{"formula": "monoclinic In₇AlP₇As", "sg": "Pm, #6", "case": "neutral vacant P site (Va_P) (site 2 of 7), 32-atom cell, μ_i = μ_i(pure element)", "xc": "r2SCAN", "formation enthalpy [eV]": 2.6}
{"formula": "(112̄0)-oriented rhombohedral LuBiO₃ surface", "sg": "R3c, #161", "case": "11.8 Å thick layer", "xc": "PBEsol", "E_vac − E_VBM [eV]": 5.6}
{"formula": "Ta8Pd", "sg": "I4/mmm", "xc": "PBEsol", "lowest Γ-point phonon frequency excluding acoustic modes (imaginary reported as negative) [1/cm]": 90.85}
{"formula": "rhombohedral TlCrF₆", "sg": "R3̄, #148", "xc": "PBEsol", "calculated E_LUMO − E_HOMO [eV]": 0.552}
{"formula": "hexagonal GeSi₂C₂Sn", "sg": "P6₃mc, #186", "xc": "r2SCAN", "near-Fermi-level density of states (DOS, window half-width ≈ 0.4 eV) [states/eV per atom]": 0.122}
{"formula": "monoclinic TaNb₅As₂P₄", "sg": "Cm, #8", "case": "neutral Ta-on-Nb antisite (Ta_Nb) (site 4 of 5), supercell size: 36 atoms", "xc": "HSE12s", "near-Fermi-level density of states (DOS, window half-width ≈ 0.4 eV) [states/eV per atom]": 0.158}
{"formula": "Hf2CuGa2", "sg": "P4/mbm", "case": "(100) surface, 12.7 Å film", "xc": "HSE06", "remark": "doubtful: it includes the strain energy of another functional's geometry", "γ_surf [J/m²]": 2.0}
{"formula": "monoclinic MoReS₃Te", "sg": "Pm, #6", "case": "2D sheet, layer count 3", "xc": "HSE06+D3(BJ)", "remark": "doubtful", "vacuum work function [eV]": 3.8}
{"formula": "tetragonal SrRhCoSi₂", "sg": "I4̄m2, #119", "xc": "LDA", "near-Fermi-level density of states (DOS, window half-width ≈ 0.2 eV) [states/eV per atom]": 0.392}
{"formula": "Zr6BI12", "sg": "R-3", "case": "neutral B interstitial, 38-atom cell", "xc": "r²SCAN+SOC", "near-Fermi-level density of states (DOS, window half-width ≈ 0.4 eV) [states/eV per atom]": 0.297}
{"formula": "MgPdGa", "sg": "Pnma", "case": "(100) surface, 11.6 Å film", "xc": "MACE-MPA-0 (machine-learned potential)", "γ_surf [J/m²]": 0.9}
{"formula": "Ga3Al2As3Sb2", "sg": "Imm2", "case": "neutral As vacancy (next to 4 Al), 30-atom cell, from the pure elements", "xc": "r2SCAN", "formation enthalpy [eV]": 4.3}
{"formula": "rhombohedral Y₈ZnP₃Te₄", "sg": "R3̄m, #166", "case": "Se atom occupying a P lattice site (Se_P), 1 out of 6", "xc": "r2SCAN", "near-Fermi-level density of states (DOS, window half-width ≈ 0.4 eV) [states/eV per atom]": 0.401}
{"formula": "hexagonal Ta₃CN₂", "sg": "P6̄m2, #187", "case": "H atom occupying a N lattice site (H_N) (site 1 of 2), 1 out of 16", "xc": "r2SCAN", "cell length a [Å]": 2.971, "lattice parameter c [Å]": 17.31, "avg. dopant–NN distance (6 neighbors) [Å]": 2.293, "lattice volume change on a per-atom basis [%]": 0.241}
{"formula": "Pb2Si5Ge3O18", "sg": "Pm", "xc": "r2SCAN", "mean Si–neighbor distance (4 nearest neighbors) [Å]": 1.683, "mean Ge–neighbor distance (4 nearest neighbors) [Å]": 1.746}
{"formula": "rhombohedral Ti (titanium)", "sg": "R3̄m, #166", "case": "(112̄0) surface plane, 4.3 Å thick layer", "xc": "PET-OMat-S (machine-learned potential)", "γ_surf [J/m²]": 1.7, "expt.": "Ti (P63/mmc): mean surface energy 1.7 J/m²"}